DFT results

[r2SCAN] H2 Li1 O1 Sc1 [P6̄m2]: mass per unit volume = 2.57 g cm⁻³
[r²SCAN+rVV10] Sb1 Sn1 Te1 [P3̄m1]: mass per unit volume = 6.71 g cm⁻³, atomization energy per atom = 2.89 eV/atom, N(E_F) = 0.117 per eV per atom
[r2SCAN] ZrCu2P2 [P-3m1]: mass per unit volume = 6.03 g cm⁻³, decomposition energy ΔE_d (compound minus competing phases) = -78 meV atom⁻¹, N(E_F) = 0.11 per eV per atom
[r²SCAN+rVV10] Li4ZnO3 [Pmn21]: mass per unit volume = 3.25 g cm⁻³, decomposition energy ΔE_d (compound minus competing phases) = 24 meV atom⁻¹, atomization energy per atom = 4.00 eV/atom
[PBE] Pt2 Si1 Y1 [Pnma]: mass per unit volume = 11.89 g cm⁻³, decomposition energy ΔE_d (compound minus competing phases) = -11 meV atom⁻¹, atomization energy per atom = 6.12 eV/atom, N(E_F) = 0.41 per eV per atom
[r2SCAN] Br6 Cs2 Ir1 Tl1 [P3̄m1]: mass per unit volume = 4.66 g cm⁻³, decomposition energy ΔE_d (compound minus competing phases) = 12 meV atom⁻¹, atomization energy per atom = 3.05 eV/atom
[r²SCAN+rVV10] AgCuS [Cmcm]: mass per unit volume = 6.35 g cm⁻³, decomposition energy ΔE_d (compound minus competing phases) = 30 meV atom⁻¹, atomization energy per atom = 3.62 eV/atom; vs experimental value: density = 6.26 g/cm³ (stromeyerite, from X-ray cell)
[r²SCAN+rVV10] As1 K1 Ru1 [P4/nmm]: mass per unit volume = 4.23 g cm⁻³, decomposition energy ΔE_d (compound minus competing phases) = 6 meV atom⁻¹, atomization energy per atom = 4.00 eV/atom, N(E_F) = 0.40 per eV per atom